Simulation summary

crystal, space group, system, method, remark, principal ¹⁷⁷Hf hyperfine value (smallest in size) [MHz], principal ¹⁷⁷Hf hyperfine value (middle in size) [MHz], principal ¹⁷⁷Hf hyperfine value (largest in size) [MHz]
monoclinic HfO2, P21/c, "vacancy of Hf next to a vacancy of O, charge -1, spin 1/2, on the O site with 3 Hf at a mean 2.08 Å, about C1 symmetry, nucleus: Hf with 7 O at 2.04 to 2.26 Å, 4.6 Å from the atom with the most spin", HSE06, this charge is never the stable one; the isotropic part lacks core polarization, 1.75, 1.77, 3.88
HfZrO4, Pc, "N on O's site, polar orthorhombic phase, Hf and Zr in alternate (001) planes, charge 0, spin 1/2, on the O site with 2 Hf and 1 Zr at a mean 2.11 Å, about C1 symmetry, nucleus: Hf with 1 N at 2.10 Å and 6 O at 2.11 to 2.24 Å, 2.1 Å from the atom with the most spin", HSE06, this charge is never the stable one; the isotropic part lacks core polarization, -24.9, -26.4, -27.3